According to rev-vdW-DF2, the band of the Si-O stretch of OH bonded to Hf and Si (mixed with the torsion of OH bonded to Si; 2 modes per cell) at the reacting site before the step Hf-O-H* + ZnEt2 → Hf-O-ZnEt* + C2H6 (earlier: HfCl4 binds at O-H and loses Cl as HCl, then H2O replaces the grafted group's Cl with OH, releasing HCl (three times)) on α-cristobalite SiO2(101) surface with 4.9 single silanol groups per nm² (1.6 nm² cell) has a mean internuclear distance r of the bonds taking part in the stretch of 1.682 Å. According to rev-vdW-DF2, the band of the C-H stretch of CH3 bonded to N (mixed with the symmetric C-H stretch of CH3 bonded to N; the lower in wavenumber of 2 such; one mode per cell) at the reacting site before the step N-Hf(NH2)(NMe2)2* + NH3 → N-Hf(NH2)2(NMe2)* + HNMe2 (earlier: Hf(NMe2)4 binds at N-H and loses NMe2 as HNMe2, then NH3 replaces the grafted group's NMe2 with NH2, releasing HNMe2) on NH2/NH-terminated β-Si3N4(0001) (6.0 NH2 nm⁻², 6.0 NH nm⁻²) (1.5 nm² cell) has a mean internuclear distance r of the bonds taking part in the stretch of 1.114 Å.